DFT results

the gas-phase reaction WF5(OH) → WF4(OH) + F was studied in PBE0-D3(BJ), where its length of the W-F bond to the dissociating ligand before dissociation equals 1.850 angstrom, its total Wiberg-Mayer bond order to the leaving ligand equals 0.78, its relaxed force constant of the bond that breaks equals 453 N/m, its QTAIM charge of the leaving ligand in the reactant equals -0.62 e and its bond snapping energy (electronic, unrelaxed fragments) equals 580 kJ/mol.